An In-on-Mo substitution in MoP (space group P$\bar{6}$m2, No. 187) was studied in optB86b-vdW on r2SCAN geometries (remark: not checked against measurements), where its solution energy of In relative to bulk In and bulk Mo equals 4.17 eV.
Within RPBE on r2SCAN geometries, an extra Ta atom in amorphous TiSi (relaxed from the largest voids, mean over sites) (remark: not checked against measurements; a learned potential made the glass) is found to have an incorporation energy with respect to bulk Ta of -0.08 eV.
Within r2SCAN, Rh_i in a-Si:H ([H] = 10 at.%) (charge -1, Fermi level at the gap centre, ⟨lowest-energy site⟩ averaged over the simulation cells) (remark: not checked against measurements; a learned potential made the glass; the glass settled further in some cells) is found to have an incorporation energy with respect to bulk Rh of -1.60 eV and a solution energy relative to a free Rh atom of -7.00 eV.
Boron trapped by the aluminum vacancy in ScAl (space group Pm$\bar{3}$m, No. 221) (B with 8 Sc and 6 Al neighbors, incl. vacancy formation, μ_B from B$_2$H$_6$ with H$_2$ released, μ_Al from pure Al) was studied in RPBE on rescaled r2SCAN geometries (remark: not checked against measurements), where its solution energy E$_{sol}$ excluding zero-point energy equals 1.83 eV and its solution energy including r2SCAN zero-point energy equals 1.44 eV.